- interfacial Ta in the Cu(111)/two-layer graphene coincidence supercell, minimum-energy site, area per solute 0.66 nm², surface cells matched 12:13, θ = 16.1°, ε_graphene = -1.5% and -1.5%: r2SCAN+rVV10 (remark: an idealized interface, with no sites tried inside the graphene) smallest Ta-C spacing around the Ta solute 2.53 Å, smallest Ta-Cu spacing around the Ta solute 2.65 Å, atoms-in-molecules (AIM) charge of the Ta solute atom 1.22 e, μ_Hirshfeld(Ta solute) 0.00 μB, Voronoi volume of the Ta solute 13.7 Å³